Task: estimate the r2SCAN + Kubo-Greenwood on PBEsol geometries result for randomly distributed substitutional Si on Cr sites in Cr3Si [Pm-3n] (8% Cr-site defects, equivalent to 6.2 in every 100 lattice sites, spins initialized ferromagnetically, lattice vibrations neglected, direction-averaged) (remark: some moments ended antiparallel, which may not be the lowest order; this functional tends to overestimate metals' moments).
Answer: residual resistivity ρ_↑ of the spin channel parallel to the initial magnetic moments 150 μΩ cm and spin-down residual resistivity (spin antiparallel to the initial moments) 160 μΩ cm

Q: What does r2SCAN + Kubo-Greenwood on PBEsol geometries give for anti-site disordering in OsSi [Pm-3m] (long-range order 0.75, with 1 for full order and 0 for random, initialized ferromagnetically, frozen ions, averaged over crystal directions) (remark: not checked against measurements; the true value may be far higher, owing to localization; run without spin, though such a defect may be magnetic; spin-orbit coupling, which is left out, would probably raise it; the lattice partly rebuilt itself on relaxing; this functional tends to overestimate metals' moments; relaxed without spin)?
A: The residual resistivity ρ_↑ of the spin channel parallel to the initial magnetic moments is 670 μΩ cm and the spin-down residual resistivity (spin antiparallel to the initial moments) is 670 μΩ cm.